Computed values

We ran r2SCAN meta-GGA on Fe₄Pd₅ [I4/mmm, #139] and found that its volumetric mass density is 9.99 g/cm^3, its decomposition energy (negative if stable) is 41 meV/atom, its cohesive energy per atom is 4.44 eV atom⁻¹ and its density of states at the Fermi level is 0.86 per eV per atom.
When Fe₂P₂Zr [I4/mmm, #139] is calculated with r2SCAN meta-GGA, the volumetric mass density is 6.98 g/cm^3, the decomposition energy (negative if stable) is 46 meV/atom, the cohesive energy per atom is 5.15 eV atom⁻¹ and the density of states at the Fermi level is 0.36 per eV per atom.
We ran r2SCAN meta-GGA on Zr6Tl2O [Fm-3m] and found that its volumetric mass density is 8.85 g/cm^3, its decomposition energy (negative if stable) is 62 meV/atom and its cohesive energy per atom is 5.30 eV atom⁻¹.
We ran r2SCAN meta-GGA on AgCd₂GaO₄ [I4̄2m, #121] and found that its volumetric mass density is 6.53 g/cm^3, its decomposition energy (negative if stable) is 80 meV/atom and its cohesive energy per atom is 3.66 eV atom⁻¹.
We ran r2SCAN meta-GGA on La₂NiP [Cmcm, #63] and found that its volumetric mass density is 5.77 g/cm^3, its decomposition energy (negative if stable) is 38 meV/atom, its cohesive energy per atom is 4.98 eV atom⁻¹ and its density of states at the Fermi level is 0.57 per eV per atom.
We ran r2SCAN meta-GGA on Li₈NiO₂₄Ta₇ [P1, #1] and found that its volumetric mass density is 7.37 g/cm^3, its decomposition energy (negative if stable) is 174 meV/atom and its cohesive energy per atom is 6.09 eV atom⁻¹.
We ran r2SCAN meta-GGA on ScZr8Nb7C16 [P-1] and found that its volumetric mass density is 6.91 g/cm^3, its decomposition energy (negative if stable) is 2 meV/atom, its cohesive energy per atom is 7.62 eV atom⁻¹ and its density of states at the Fermi level is 0.26 per eV per atom.
Experimentally, CaO3Ti (Pnma) has a density of 4.05 g/cm³. We ran r2SCAN meta-GGA on cubic CaO₃Ti [Pm3̄m, #221] and found that its volumetric mass density is 3.95 g/cm^3 and its cohesive energy per atom is 6.44 eV atom⁻¹.